Calculations on CoHfBe2 (#225) with LDA (remark: doubtful) yield a lowest optical phonon at the zone centre (negative if imaginary) of 171.7 cm⁻¹.